| Formula | Case | Theory | Density of states within about 0.2 eV of the Fermi level [states/eV per atom] |
|---|---|---|---|
| intermetallic Mg5Rh6Bi | (010) film, about 13 Å thick ({110} on the underlying cubic axes), with Zn for the outermost Mg | HSEsol | 0.317 |